DFT results

Within PBEsol+DMFT at 600 K with a fixed double counting, Mn3SnGe2 (P6/mmm) is found to have a share of the density of states projected onto magnetic ions at the poorer gap edge in dynamical mean-field theory (0 if there is no gap or a wide band sets it) of 0.00 %. Within r²SCAN, monoclinic silver zirconium telluride (Ag3ZrTe4) (Pm) is found to have a bulk modulus B of 34 GPa. Within r²SCAN, orthorhombic potassium tetrafluoroargentate(II) (K2AgF4) (Cmce) is found to have a computed energy band gap of 0.00 eV. hexagonal intermetallic Hf5CoSn3 (P6_3/mcm) was studied in r²SCAN, where its volumetric mass density equals 11.86 g/cc, its decomposition energy (negative if stable) equals 18 meV atom⁻¹, its atomization energy per atom equals 5.56 eV atom⁻¹ and its electronic density of states at the Fermi level N(EF) equals 0.67 per eV per atom. A (211)-oriented surface of orthorhombic strontium magnesium oxide (Sr3MgO4) (Amm2) was studied in r²SCAN, where its γ_surf equals 0.76 J m⁻². Within r²SCAN, monoclinic zinc orthoborate is found to have a volumetric mass density of 4.25 g/cc, a decomposition energy (negative if stable) of 28 meV atom⁻¹ and an atomization energy per atom of 5.15 eV atom⁻¹. tetragonal iron zirconium niobium oxide (FeZrNbO6) (P4_2nm) was studied in r2SCAN+U, where its average volume per atom equals 11.7 Å^3/atom. A (010)-oriented surface of monoclinic nickel manganese indium oxide (NiMnIn2O6) (P2_1/c) was studied in r2SCAN+U, where its γ_surf equals 1.55 J m⁻². orthorhombic B2C6Ca (Fmm2) was studied in r²SCAN, where its bulk modulus B equals 139 GPa. Within PBE0, orthorhombic B3BrO9Sr5 (C222_1) is found to have a magnetization M of 0.00 Bohr magnetons per atom. Within r2SCAN+DMFT at 600 K with a fixed double counting, paramagnetic, orthorhombic intermetallic Y4Ni3Zn (Pmm2) is found to have a DMFT gap in the paramagnetic phase of 0.0 eV, a DMFT mass renormalization of 1.05, a linear specific-heat coefficient γ (DMFT, per f.u.) of 12.7 mJ/(mol K²), a largest DMFT instantaneous local moment m_inst along the spin quantisation axis of 0.97 μ_B and a maximum persistent local magnetic moment along one axis in the paramagnetic state (DMFT) of 0.04 μ_B. Within r2SCAN+rVV10, monoclinic Ni(NH3)2C2O4 (C2/m) is found to have a formation energy of -0.83 eV atom⁻¹. orthorhombic strontium manganese oxide (Sr4Mn3O10) (Cmce) was studied in r2SCAN+U, where its largest atomic magnetic moment equals 2.53 μ_B, its magnetization equals 0.00 T and its energy advantage of parallel spin alignment over the best alternative arrangement equals -23 meV per magnetic atom. tetragonal gadolinium nickel boride (GdNi2B2) (I4/mmm) (double counting: fixed, bands: r2scan, kelvin: 600) was studied in r2SCAN+DMFT at 600 K with a fixed double counting, where its share of the density of states projected onto magnetic ions at the poorer gap edge in dynamical mean-field theory (0 if there is no gap or a wide band sets it) equals 0.00 %. Within r²SCAN, tetragonal intermetallic Mn6CoRu (P4/mmm) is found to have a formation energy of -0.13 eV atom⁻¹. Within r²SCAN, KZnAsO4 (I-4) is found to have a volumetric mass density of 3.38 g/cc, a decomposition energy (negative if stable) of 47 meV atom⁻¹ and an atomization energy per atom of 4.06 eV atom⁻¹. monoclinic BaS4SiSr (P2_1/m) was studied in r2SCAN+rVV10, where its formation energy equals -1.89 eV atom⁻¹. Within r²SCAN, Nd2Mn3Cu9As7 (P-6) is found to have a volumetric mass density of 7.65 g/cc, a decomposition energy (negative if stable) of 32 meV atom⁻¹ and an electronic density of states at the Fermi level N(EF) of 0.08 per eV per atom. tetragonal Al3LiP2Se2 (P-4m2) was studied in r²SCAN, where its magnetization M equals 0.00 Bohr magnetons per atom. orthorhombic zirconium zinc nitride (Zr3ZnN) (Cmcm) was studied in r²SCAN, where its average volume per atom equals 17.1 Å^3/atom. ScAu15 (Im-3m) was studied in r²SCAN, where its volumetric mass density equals 17.63 g/cc, its atomization energy per atom equals 3.62 eV atom⁻¹ and its electronic density of states at the Fermi level N(EF) equals 0.36 per eV per atom. Within spin-polarised G0W0 from r2SCAN (with r2SCAN+U's spin-orbit coupling added), tetragonal FeO6SbTi (P4_2nm) is found to have a CBM spin splitting (G0W0+SOC, r²SCAN starting point) of 0.00 eV, an Eg (r²SCAN+G₀W₀+SOC) of 3.26 eV and an onset of unoccupied d states measured from the conduction band bottom (G0W0+SOC, r2SCAN starting point) of 0.00 eV. Within r2SCAN+U, rhombohedral gallium chromium fluoride (GaCrF6) (R-3) is found to have an average volume per atom of 11.6 Å^3/atom. Within isotropic Eliashberg theory in r2SCAN, Ti3Al (P63/mmc) is found to have a r2SCAN superconducting transition temperature from isotropic Eliashberg theory of 0.0 K. A (0001)-oriented surface of rhombohedral hafnium indium nitride (Hf6InN) (R-3) was studied in r²SCAN, where its γ_surf equals 1.76 J m⁻². Within AMSET (on r2SCAN's bands), tetragonal Al3CuP2Se2 (P-4m2) is found to have an electron mobility μn in the solar cell of 201.5 cm² V⁻¹ s⁻¹ and a hole mobility μp in the solar cell of 28.0 cm² V⁻¹ s⁻¹. orthorhombic Si2Te (Cmcm) was studied in r2SCAN+D4, where its formation energy equals 0.00 eV atom⁻¹. Ca6Co3RuO12 (R32) was studied in r2SCAN+U, where its modulus of rigidity equals 74 GPa and its Young's modulus equals 190 GPa. hexagonal intermetallic CeCuIn (P-62m) was studied in r²SCAN (remark: the magnetic order is undecided), where its magnetization M equals 0.43 Bohr magnetons per atom. A (10-14)-oriented surface of pilsenite (Bi4Te3) was studied in r2SCAN+rVV10, where its E_vac − EF equals 4.38 eV. Within r2SCAN+rVV10, the (201) surface of P (C2/m) is found to have a γ_surf of 0.16 J m⁻². Within HSE06, monoclinic BGSe (BaGa4Se7) (Pc) is found to have a formation energy of -1.02 eV atom⁻¹.